{"formula": "wurtzite GaN", "case": "O(N)–V(Ga) pair, charge -1, spin 1/2, about C1 symmetry, nucleus: N with 3 Ga at 1.92 to 1.93 Å, with the most spin", "xc": "r2SCAN on HSE06 geometries", "remark": "in a test radical the isotropic part was over 25% off the all-electron value", "¹⁴N Fermi contact hyperfine constant [MHz]": 58.9, "dipolar hyperfine coupling T of ¹⁴N (A∥ = A_iso + 2T) [MHz]": 36.0}
{"formula": "beta-Si3N4", "case": "O(i), charge +1, spin 1/2, about C1 symmetry, nucleus: N with 3 Si at 1.70 to 1.75 Å, 3.29 Å from the atom with the most spin", "xc": "DD-PBE0 on HSE06 geometries", "¹⁴N Fermi contact hyperfine constant [MHz]": 4.29, "dipolar hyperfine coupling T of ¹⁴N (A∥ = A_iso + 2T) [MHz]": 1.12, "¹⁴N NQCC [MHz]": -2.25, "N↑ − N↓ in the atom's Voronoi cell [electrons]": 0.018}
{"formula": "cubic BN", "case": "V(N), charge 0, spin 1/2, about D2d symmetry, nucleus: N with 4 B at 1.56 Å, 3.89 Å from the atom with the most spin, mean of 8 alike", "xc": "r2SCAN on HSE06 geometries", "remark": "in a test radical the isotropic part was over 25% off the all-electron value", "¹⁴N Fermi contact hyperfine constant [MHz]": 1.09, "dipolar hyperfine coupling T of ¹⁴N (A∥ = A_iso + 2T) [MHz]": 0.17}
{"formula": "wurtzite AlN", "sg": "P63mc", "case": "H(i)–H(i) pair, charge -1, spin 1/2, about C3v symmetry, nucleus: N with 4 Al at 1.88 to 1.90 Å, 2.36 Å from the atom with the most spin, mean of 3 alike", "xc": "DD-PBE0 on HSE06 geometries", "remark": "this charge is never the stable one", "¹⁴N Fermi contact hyperfine constant [MHz]": 6.41, "dipolar hyperfine coupling T of ¹⁴N (A∥ = A_iso + 2T) [MHz]": 2.56, "¹⁴N NQCC [MHz]": 0.10, "N↑ − N↓ in the atom's Voronoi cell [electrons]": 0.045}
{"formula": "sinoite (Si2N2O)", "case": "N(O), charge 0, spin 1/2, about Cs symmetry, nucleus: N with 3 Si at 1.72 to 1.73 Å, 2.76 Å from the atom with the most spin, mean of 2 alike", "xc": "PBEsol on HSE06 geometries", "¹⁴N Fermi contact hyperfine constant [MHz]": 0.97, "dipolar hyperfine coupling T of ¹⁴N (A∥ = A_iso + 2T) [MHz]": 2.71, "¹⁴N NQCC [MHz]": -1.74, "N↑ − N↓ in the atom's Voronoi cell [electrons]": 0.049}